Computed values

With r²SCAN, we obtain for BaLaNi₂Ru₂Ge₄ (space group C222) a heat of formation of -0.6 eV per atom.
With PBEsol, we obtain for SrCo2O3 (space group Cmmm) a heat of formation of -1.5 eV per atom.